Simulation summary

DFT-r2SCAN predicts that Tc2LaC2 (No. 70) has a mean interband ε2 from 800 to 2500 nm of 29.

DFT-r2SCAN predicts that Pd7CaSb2 (No. 139) (remark: metallic, and in good metals electrons carry most of the heat) has a bulk over shear modulus of 3.93, a longitudinal sound speed of 4.19 km/s, a transverse sound speed of 1.82 km/s, a mean sound speed of 2.06 km/s, a Debye temperature of 232 K and a minimum lattice thermal conductivity of 0.63 W/(m K).

DFT-r2SCAN predicts that Au5AlSn2 (C2/m) has an interband ε2 (0.5 eV) of 106, an interband ε2 (0.75 eV) of 66, an interband ε2 (1 eV) of 52, an interband ε2 (1.25 eV) of 44, an interband ε2 (1.5 eV) of 34 and an interband ε2 (2 eV) of 18.

r2SCAN+rVV10 predicts that GaCd2CuSe4 (No. 121) has a shear modulus of 20.3 GPa, a Young's modulus of 55.0 GPa, a Poisson ratio of 0.35, a density of 5.64 g/cm³, a hydrostatic bulk modulus of 61.7 GPa and a universal anisotropy index of 0.88.

DFT-r2SCAN predicts that Na4SiO4 (tetrasodium orthosilicate) (No. 2) has a hole mass (at 19° from the normal to the bc plane) of 15 m_e, a hole mass (at 13° from [011]) of 16 m_e and a hole mass (at 16° from the normal to the ac plane) of 28 m_e.

DFT-r2SCAN gives ZnPt2NiSc4 (No. 166) a states at the Fermi level of 0.66 per eV per atom.

DFT-r2SCAN predicts that GaRuZr (No. 189) has an interband ε2 (0.5 eV) of 8.6, an interband ε2 (0.75 eV) of 12, an interband ε2 (1 eV) of 27, an interband ε2 (1.25 eV) of 34, an interband ε2 (1.5 eV) of 30 and an interband ε2 (2 eV) of 22.

DFT-r2SCAN gives ordered Ge0.5Si0.5 (No. 12) an elastic constant (C44) of 42.1 GPa, an elastic constant (C55) of 60.7 GPa, an elastic constant (C66) of 59.7 GPa, an elastic constant (C15) of 0.4 GPa, an elastic constant (C25) of 0.1 GPa and an elastic constant (C35) of -0.9 GPa.

DFT-r2SCAN predicts that RbTi2SbO6 (C2/c) has a mean Bader basin volume (Rb) of 23.9 Å³, a mean Bader basin volume (Ti) of 8.6 Å³, a mean Bader basin volume (Sb) of 22.6 Å³ and a mean Bader basin volume (O) of 18.2 Å³.

DFT-r2SCAN gives Rh2La2GeSi (No. 99) a resistivity times mean free path along worst axis of 40.2 ×10⁻¹⁶ Ω m².

r2SCAN+U+rVV10 gives MnHg3Br8 (No. 166) a mean spins with what they induce (Mn) of 5 μB.

r2SCAN shifted to the HSE06 gap gives ScSeO4 (No. 7) an onset of direct absorption at 1 per μm of 5.02 eV, a computed onset above band gap of 0.18 eV, an onset of direct absorption at 10 per μm of 5.22 eV, a direct absorption at 589 nm of 0.00 per μm and an efficiency of an ideal solar cell 0.5 μm thick by direct absorption of 0.0 %.

DFT-r2SCAN predicts that Sr2Ge3O8 (No. 12) has an electron mass (along b) of 0.32 m_e, an electron mass (at 9° from c) of 0.39 m_e and an electron mass (at 9° from the normal to the bc plane) of 0.48 m_e.

DFT-r2SCAN gives Rh4LaSr2Sb3 (No. 115) a mean Bader basin volume (Sr) of 19.3 Å³, a mean Bader basin volume (La) of 21.6 Å³, a mean Bader basin volume (Rh) of 23.7 Å³ and a mean Bader basin volume (Sb) of 25.9 Å³.

DFT-r2SCAN gives Cd4Be3Si3O12S (P-43n) an energy above hull of 0.0 meV/atom, a cohesive energy of 5.32 eV/atom and a density of 4.30 g/cm³.

DFT-r2SCAN predicts that SrAg2V4O12 (P4/nbm) has a gap slope with pressure of -69.0 meV/GPa, a computed gap slope with log volume of 4.09 eV, a computed least direct gap slope with log volume of 4.09 eV and a hydrostatic bulk modulus of 59.3 GPa.